Simulation summary

| Compound | Space group | System | Theory | Remark | Result |
|---|---|---|---|---|---|
| SrYPb₆ | Fm3̄m | Ga_Pb, 1 out of 24 | DFT (r2SCAN) | - | cell parameter a 9.817 angstrom; avg. dopant–NN distance (12 neighbors) 3.410 angstrom; ΔV_atom/V_atom -1.105 % |
| Ag₂Al₂SSe₃ | C2 | - | DFT-PBEsol | - | minimum optical phonon frequency ω_min at the Γ point (imaginary modes negative) 23.43 cm⁻¹ |
| Ti₃GaC | R3̄m | Pb_Ga, 1 out of 7 | PET-OMat-S (machine-learned potential) | - | substitutional energy 0.97 eV |
| Ni₅GaSe₂ | - | neutral v_Se in a sheet, 32 atoms per supercell | SCAN+rVV10 | doubtful | electron work function 5.08 eV |
| CdAs2 | P41212 | (001) surface, 5.1 Å film | DFT-PBEsol | - | surface energy per unit area 0.35 J/m^2 |
| Ca₃Ni₂Ga₃(010) | C2/m | 8.2 Å slab | DFT (r2SCAN) | - | ⟨d_NN⟩ 2.615 angstrom; separation of the film's two opposite outermost atomic planes 8.202 angstrom; minimum atomic pair distance r_min 2.349 angstrom |
| BaV₂O₆(010) | C2/m | 7.5 Å slab | DFT-PBEsol | - | surface energy per unit area 0.27 J/m^2 |
| Sc4S | R-3m | - | hybrid DFT (HSE06) | - | density of states within about 0.2 eV of the Fermi energy 0.968 states/eV per atom |
| MoZn3 | Pm-3m | (111) surface, 6.6 Å film | rev-vdW-DF2 | - | density of states within about 0.2 eV of the Fermi energy 0.900 states/eV per atom |
| Ag₃AsS₄ | I4̄2m | - | DFT-PBEsol | - | minimum optical phonon frequency ω_min at the Γ point (imaginary modes negative) 12.46 cm⁻¹ |
| orthorhombic CuGeO₃ | - | Li_Ge, 1 out of 6 | r2SCAN+rVV10 | not the ground state | cell parameter a 8.095 angstrom; unit-cell edge length b 2.914 angstrom; cell length c 4.722 angstrom; avg. dopant–NN distance (4 neighbors) 1.908 angstrom; ΔV_atom/V_atom -4.386 % |
| LuIn₈As₉ | Cm | intermediate pair | DFT-PBEsol | - | pair interaction energy E_int (negative values indicate attraction) -0.051 eV |